First-principles data

Task: estimate the PET-OMat-S (machine-learned potential) result for CoNi2In3 in P4/mmm.
Answer: Hill-averaged shear modulus G<sub>H</sub> 37.54 GPa, E<sub>Hill</sub> 101.5 GPa, elastic stiffness constant C<sub>11</sub> 138.5 GPa, elastic stiffness constant C<sub>12</sub> 97.80 GPa, elastic stiffness constant C<sub>13</sub> 104.2 GPa and elastic stiffness constant C<sub>33</sub> 138.0 GPa

Q: What does r2SCAN give for Ba2PoTe in P4/mmm?
A: The low-frequency dielectric constant is 12.2.

Q: What does r2SCAN give for BInPSb in R3m?
A: The lowest ω<sub>opt</sub>(Γ) (< 0 if imaginary) is 14.41 cm^-1.

Q: What does rSCAN give for BaPbPdSi<sub>2</sub> in I4mm?
A: The density of electronic states g(E) within roughly 0.2 eV on either side of the Fermi level is 0.369 states/eV per atom.